According to r2SCAN molecular dynamics, a lattice Sb atom given an initial recoil energy in gallium(III) antimonide (GaSb) in F-43m (primary knock-on atom with 4 bonds to gallium, 0 K simulation cell of 144 atoms, launched roughly 3° off [110] and 33° from head-on toward a bonded neighbor, launch line passing 0.2 Å from the antimony atom 4.3 Å ahead) has a greatest distance of the primary recoil atom from its original site for an initial kinetic energy of 17.2 eV of 3.29 angstrom. According to r2SCAN molecular dynamics, a lattice Sb atom given an initial recoil energy in aluminium antimonide (AlSb) in F-43m (coordination 4 Al, 144-atom box, 0 K, recoil angle ≈3° to [111] and 68° to a PKA-to-neighbor bond vector, impact parameter b = 2.3 Å for Al 4.6 Å ahead) has a greatest distance of the primary recoil atom from its original site for an initial kinetic energy of 6.91 eV of 2.35 angstrom, a greatest distance of the primary recoil atom from its original site for an initial kinetic energy of 8.29 eV of 2.62 angstrom, a greatest distance of the primary recoil atom from its original site for an initial kinetic energy of 9.95 eV of 2.96 angstrom, a greatest distance of the primary recoil atom from its original site for an initial kinetic energy of 11.9 eV of 3.60 angstrom, a greatest distance of the primary recoil atom from its original site for an initial kinetic energy of 13.1 eV of 5.56 angstrom and a greatest distance of the primary recoil atom from its original site for an initial kinetic energy of 14.3 eV of 5.89 angstrom. According to r2SCAN molecular dynamics, a lattice Si atom given an initial recoil energy in silicon dioxide (SiO2) (α-quartz phase, primary knock-on atom with 4 bonds to O, 180 atoms, T = 0 K, initial velocity along [-0.41 0.18 0.24 -1] at 51° to one of its bond vectors, aimed 1.2 Å off the O atom 1.1 Å ahead) has a greatest distance of the primary recoil atom from its original site for an initial kinetic energy of 32.6 eV of 3.63 angstrom, a greatest distance of the primary recoil atom from its original site for an initial kinetic energy of 35.7 eV of 5.72 angstrom, a greatest distance of the primary recoil atom from its original site for an initial kinetic energy of 39.1 eV of 7.22 angstrom and a greatest distance of the primary recoil atom from its original site for an initial kinetic energy of 42.8 eV of 7.89 angstrom. At the r2SCAN molecular dynamics level, a lattice Hf atom given an initial recoil energy in hafnium dioxide (HfO2) (baddeleyite-type monoclinic phase, a < b < c, β = 99°, 7 O neighbours, 192 atoms at 0 K, PKA launched ≈3° from [-100], at 46° to the closest bond vector, impact parameter 0.9 Å to the O atom 3.4 Å along the path) shows a greatest distance of the primary recoil atom from its original site for an initial kinetic energy of 11.9 eV of 1.61 angstrom, a greatest distance of the primary recoil atom from its original site for an initial kinetic energy of 14.3 eV of 2.04 angstrom, a greatest distance of the primary recoil atom from its original site for an initial kinetic energy of 17.2 eV of 2.43 angstrom, a greatest distance of the primary recoil atom from its original site for an initial kinetic energy of 20.6 eV of 2.69 angstrom, a greatest distance of the primary recoil atom from its original site for an initial kinetic energy of 24.8 eV of 2.94 angstrom and a greatest distance of the primary recoil atom from its original site for an initial kinetic energy of 29.7 eV of 3.28 angstrom. According to r2SCAN molecular dynamics, a recoiling Sb atom in Sb2Te3 (tetradymite structure, bonded to 6 Te, 140-atom cell at 0 K, at r2SCAN+rVV10's lattice, kicked along [-0.49 -0.51 1 -0.26], 24° from pointing at a bonded neighbour, on a line that passes 1.3 Å from the Te atom 2.9 Å ahead) has a greatest distance of the primary recoil atom from its original site for an initial kinetic energy of 6.91 eV of 1.59 angstrom, a greatest distance of the primary recoil atom from its original site for an initial kinetic energy of 9.95 eV of 2.06 angstrom, a greatest distance of the primary recoil atom from its original site for an initial kinetic energy of 11.9 eV of 3.09 angstrom, a greatest distance of the primary recoil atom from its original site for an initial kinetic energy of 13.1 eV of 4.76 angstrom and a greatest distance of the primary recoil atom from its original site for an initial kinetic energy of 14.3 eV of 4.60 angstrom.